Calculated properties

r2SCAN gives Mg3PdGa2Al3 [P-62m] a formation energy of -0.3 eV per atom.
r2SCAN predicts that Ba4AgAu2Bi [R3m] (R3m order with 25% unlike pairs) has a formation energy of -0.7 eV per atom.